{"formula": "GdYCu4", "sg": "Imm2, No. 44", "xc": "r2SCAN", "bulk modulus [GPa]": 85}
{"formula": "Nb3Te", "sg": "Pm-3n", "xc": "r2SCAN", "bulk modulus [GPa]": 177}
{"formula": "SiSeS", "sg": "P2_1/c, No. 14", "xc": "r2SCAN+D4", "bulk modulus [GPa]": 16}
{"formula": "Cu2HgSnTeS3", "sg": "Cm, No. 8", "xc": "r2SCAN", "bulk modulus [GPa]": 63}
{"formula": "Sn8Ge15RuO48", "sg": "P1, No. 1", "xc": "r2SCAN", "bulk modulus [GPa]": 78}
{"formula": "ThBi", "sg": "Fm-3m, No. 225", "xc": "r2SCAN+rVV10", "bulk modulus [GPa]": 79}
{"formula": "Cu4CdZnGe2S8", "sg": "P-42m, No. 111", "xc": "r2SCAN", "bulk modulus [GPa]": 80}
{"formula": "Y3IrO6", "sg": "R-3, No. 148", "xc": "r2SCAN", "bulk modulus [GPa]": 104}